Simulation summary

1. rock-salt CdO (100) deposited on rhombohedral IrF₃ (101̄1): r2SCAN+rVV10 ideal work of separation 1.53 J m⁻², shortest nearest-neighbor distance across the interface 1.93 angstrom, interface dipole -3.35 eV
2. monoclinic Zn₃Mo₂O₉ (001)/scheelite CaWO₄ (001) interface: r2SCAN+rVV10 with HSE06 band edges Ev(film) - Ev(substrate) 1.15 eV, Ec(film) - Ec(substrate) -0.02 eV